HSE06@PBE gives the (010) surface of Li3Al2GaO6 in C2/m (4.3 Å film) a calculated minimum direct band gap of 4.104 eV.

r²SCAN+D4 predicts that ordered Bi<sub>2</sub>Se<sub>1.5</sub>S<sub>1.5</sub> in P2/m, no. 10 has a V/N of 28 Å³ per atom.